HSE06@PBE run on BiSbS3, freestanding sheet, +2.4% in-plane biaxial strain finished: calculated E_g^dir = 1.687 eV
HSE06@PBE run on MoN2 (space group P6_3/mmc) finished: calculated E_g^dir = 1.828 eV